Computed values

According to DFT-PBEsol, trigonal Mg₂In₇ [P3̄1m] (remark: doubtful) has a density of states within about 0.2 eV of the Fermi level of 0.339 states/eV per atom.